crystal, space group, system, functional, result, observed
monoclinic ordered In0.5Ga0.5AlO3, "Cm, #8", +1.5% equibiaxial strain in (010), LDA, electron band mass 0.30 mₑ, -
orthorhombic Cu2Ga2HfSnO8, "Imm2, #44", -, MS2, density of states within about 0.4 eV of the Fermi energy 0.221 states/eV per atom; spin polarisation in the vicinity of the Fermi level -67.70 %; maximum site-projected spin moment 0.257 Bohr magnetons, -
monoclinic ZrTi5N6, "C2/m, #12", "ε_[010] = +1.2%, uniaxial", PET-OMAD-S (machine-learned potential), energy difference ΔE with respect to the unstrained lattice 1.455 meV/atom; σ_uniaxial (tensile > 0) 3.970 GPa, -
Na2AuP, Cmcm, -, PBE+D3, average volume per atom 21.1 Å3/atom, -
rhombohedral ordered MoS1.5Se0.5, "R3m, #160", "-3% (0001) biaxial strain, out-of-plane dimension fixed", PBE+D3(BJ), computed smallest direct gap 1.665 eV, -
zinc-blende mercury(II) sulfide, -, cell parameters taken from CdS, PBE, G_Hill 14.07 GPa; VRH-averaged elastic modulus E 39.14 GPa; C11 69.15 GPa; C12 55.15 GPa; C44 22.38 GPa; Poisson's ratio (Voigt–Reuss–Hill average) 0.391, "unstrained HgS (cubic, F-43m): C12 = 62.2 GPa, C44 = 26.4 GPa; unstrained HgS (β, F-43m): C11 = 81.3 GPa (300 K)"
Ni, Im-3m, -, PBEsol, ρ_calc 9.329 g/cc; avg. NN distance rNN 2.385 Å; lattice constant a 2.754 Å; mean distance between the nickel site and the 8 closest atoms 2.385 Å, "Ni (bcc, Im-3m): a = 2.82 Å (film, for GaAs(001), epitaxial on GaAs(001), grown at 170 K); Ni (cubic, Fm-3m): density = 8.9 g/cm³ (293 K)"
monoclinic ordered Ga0.625Al0.375P0.5As0.5, "Cm, #8", -, SevenNet-l3i5+D3(BJ) (machine-learned potential), average volume per atom 21.3 Å3/atom, -
rhombohedral ordered Mg0.5Zn0.5O, "R-3m, #166", -, PBE0@PBE, computed band gap 4.88 eV, Mg0.5Zn0.5O (alloy): band gap = 4.5 eV (film)
trigonal ordered CdS0.25Se0.5Te0.25, "P3m1, #156", -2% equibiaxial strain in (0001), PBEsol, lattice constant a 4.245 Å; unit-cell edge length c 14.43 Å; ρ_calc 5.660 g/cc; avg. NN distance rNN 2.602 Å; shortest Se nearest-neighbour distance 2.612 Å; first-shell Se bond distance (max.) 2.642 Å, -
tetragonal W2PtGa5, "P4/mmm, #123", -, PBEsol, density of states within about 0.2 eV of the Fermi energy 0.540 states/eV per atom, -
monoclinic ordered Cd0.5Hg0.5Se0.25Te0.75, "Cm, #8", [100]–[010] shear strain: +1.12%, RPBE, computed band gap 0.00 eV, -